Calculated properties

Q: What does r2SCAN on r2SCAN+rVV10 geometries give for a substrate-free ZrO<sub>2</sub> film 5 cation layers thick, cut parallel to the (100) plane of the non-polar Pbcn crystal (indexed with a = 5.0 Å, b = 5.6 Å, c = 5.2 Å, no adsorbates) (remark: not checked against measurements; the Pbcn crystal isn't quite a minimum; it may have no barrier to the lower form; only metastable)?
A: The surface energy γ (mean of both faces) is 1.98 J/m2, the total energy relative to the bulk m-phase (P21/c) is 846.1 meV per cation and the abs. face-to-face vacuum-level offset is 0.00 eV.

Task: estimate the r2SCAN+rVV10 result for a substrate-free HfO<sub>2</sub> film 8 cation layers thick, cut parallel to the (101) plane of the non-polar Pbcn crystal (hkl in the 4.9 × 5.7 × 5.2 Å cell setting, 3 H<sub>2</sub>O/41 Å² adsorbed on each face) (remark: this method missed its lab check).
Answer: surface energy γ (mean of both faces, relative to the crystal and free H2O at 0 K) -0.06 J/m2 and adsorption energy per H<sub>2</sub>O relative to the bare film (negative if favorable) -1.695 eV